Formula & System & Theory & Remark & Result \\
\hline
rutile SnO$_{2}$ & silicon atom occupying a tin lattice site (Si$_\text{Sn}$), in its lowest form at each charge & DD-r²SCAN & the supercell may bias an open shell's anisotropy; not checked against measurements & algebraically smallest eigenvalue of P$_{ij}$, the elastic dipole tensor, in the +1 charge state with E$_{F}$ at the valence-band edge (positive if the crystal expands) -22.5 eV; intermediate principal value of the force dipole tensor (elastic dipole, positive for dilation of the crystal) in the +1 charge state, E$_{F}$ at the valence band top -20.1 eV; elastic dipole tensor, max. principal value (q = +1, E$_{F}$ at VBM, > 0 for expansion) -8.7 eV \\
amorphous InGaZnO_x (In/Ga/Zn molar ratio 1/3/2) & Zn atom (bonded to 6 O; to 4 O without the defect; 3.99 Å from the defect) at an O vacancy (charge +2; the missing O was bonded to 3 Ga; nearest metals Ga at 1.7 Å, Ga at 1.9 Å, Zn at 3.1 Å, Zn at 3.3 Å and Ga at 3.4 Å) & HSE06 on r²SCAN geometries & such values missed their lab check; a learned potential made the glass; includes a lasting rearrangement of the glass & ⁶⁷Zn quadrupole coupling C_Q (eQV_zz/h) 17.2 MHz \\
AlN & migration of the zinc interstitial, path: the lowest for long-range travel within one plane, charge +2 & hybrid DFT (HSE06) & not checked against measurements & migration energy barrier 0.88 eV \\
surface reaction N(CH$_{3}$)$_{2}$* + O* ⟶ CH$_{3}$NCH$_{2}$* + OH* on the Cu(111) slab & - & RPBE//rev-vdW-DF2 & not checked against measurements & Δ$_{r}$E for separately adsorbed species -0.54 eV \\
gas-phase reaction TeMe(NHtBu) → TeMe + NHtBu & - & a collision-limit estimate on r²SCAN-D4//PBE0-D3(BJ) & not checked against measurements; spin-orbit coupling is treated only roughly & upper-limit estimate of log10(k$_{∞}$ / s⁻¹) at T = 200 °C -1.2; upper-limit estimate of log10(k$_{∞}$ / s⁻¹) at T = 300 °C 2.4; upper-limit estimate of log10(k$_{∞}$ / s⁻¹) at T = 400 °C 4.8 \\
Si & interstitial hydrogen neighboring a lattice vacancy (H$_\text{i}$–V$_\text{Si}$), charge 0, spin 1/2, about Cs symmetry, nucleus: Si with 4 Si at 2.36 Å, 3.8 Å from the atom with the most spin & hybrid DFT (HSE06) & - & net spin within the atom's Voronoi cell 0.037 electrons; spin-up minus spin-down s occupation in the atom's PAW sphere 0.003 electrons; site-projected net spin of p character (PAW sphere) 0.013 electrons; d-projected spin magnetization within the atom's PAW sphere 0.001 electrons \\
surface reaction AlCl(ads) + H(ads) → Al(ads) + HCl(ads) on Al/Ni-terminated NiAl(110) & - & optB88-vdW//rev-vdW-DF2 & the same calculation in rev-vdW-DF2 missed its lab check & activation energy relative to the separately adsorbed reactants 2.21 eV \\
a 5-atom Ti cluster on bare α-Al2O3(0001) & lowest form found, unreacted with the surface & r²SCAN+rVV10 & this method missed its lab check; a much lower form may have been missed & energy gain per atom on clustering of isolated adatoms (positive if clustering is favourable) 0.60 eV; ΔE for detaching one adatom to infinite separation on the surface 0.81 eV; formation energy per atom relative to the bulk metal 0.90 eV; E$_{b}$ = (E$_{slab}$ + n E$_{atom}$ − E$_{cluster}$/slab)/n 3.97 eV; splitting energy into 3-atom + 2-atom adsorbed clusters 0.73 eV \\
B–O hydrolysis assisted by NH$_{3}$(aq) in borosilicate glass modeled as the B(OH)$_{2}$–OSi(OH)$_{3}$ cluster & 3 further explicit waters, etchant at 1 mol/L, associative path & PBE0-D3(BJ)/SMD//B3LYP-D4 & this method missed its lab check; the change with temperature is unreliable & log10 of the reaction rate per bond in 1/s from the Eyring equation at 80 °C with 1 M etchant 5.4 \\
Sc-doped wurtzite AlN with Sc on 33.3% of cation sites & stress-free, one quasi-random Al32Sc16N48 cell & r²SCAN+rVV10 & - & average Bader charge of Al 2.49 e; average Bader charge of Sc 1.88 e; average Bader charge of N -2.29 e \\
gas-phase reaction IrCp(CO)(thf) → IrCp(CO) + THF & thf: tetrahydrofuran & ωB97M-V//PBE0-D3(BJ) & not checked against measurements; a ground state's spin is unsure & bond dissociation enthalpy at 298 K 105.3 kJ/mol; reaction free energy at 298 K and 1 bar 51 kJ/mol; reaction free energy at 500 K and 1 bar 12 kJ/mol; reaction free energy at 700 K and 1 bar -26 kJ/mol \\
gas-phase dissociative ionization e⁻ + GeHMeCl2 → GeMeCl2 + H⁺ + 2 e⁻ & - & ωB97M-V//ωB97X-D3(BJ) & not checked against measurements & 0 K thermochemical limit for the reaction 16.84 eV \\
SiMe3(OMe) adsorbed on β-Si3N4(0001) with 6.0 F and 6.0 NH per nm² & coverage 0.67 per nm², intact & rev-vdW-DF2//r²SCAN+rVV10 & not checked against measurements & adsorption energy, negative when adsorption is favourable -0.43 eV \\
C2(ads) on Ni(111) & - & r²SCAN+rVV10//rev-vdW-DF2 & the same calculation in rev-vdW-DF2 missed its lab check & formation energy with CH$_{4}$(g) and H$_{2}$(g) as reference states 3.83 eV \\
amorphous SiO2 with 4.1 OH per nm² & MoO2Cl2 adsorbed on a full inhibitor layer of (3-aminopropyl)triethoxysilane (bound by APTES + H* → SiC7H18NO2* + C2H6O; 1.4 per nm²), less one molecule per cell,, 1.45 nm² cell & transition-state theory on r²SCAN+rVV10 & not checked against measurements; one patch of a glass that a learned potential made; the slab has a lower form; with estimated vibrations & Arrhenius desorption activation energy of the intact molecule at 400 °C 1.17 eV; log10 of the pre-exponential factor for molecular desorption in s⁻¹ at 400 °C 18.0; log10 of the rate constant for non-dissociative desorption in s⁻¹ at 250 °C 6.7; log10 of the rate constant for non-dissociative desorption in s⁻¹ at 400 °C 9.2; log10 of the rate constant for non-dissociative desorption in s⁻¹ at 550 °C 10.8 \\
elementary step CHNH* + * → HCN* + H* on tetragonal MoSi$_{2}$(112) with Si termination & - & harmonic transition-state theory on RPBE//rev-vdW-DF2 & the surface itself rearranges & log10(k$_{rev}$/s⁻¹) at 300 °C, per site at unit coverages 2.4 \\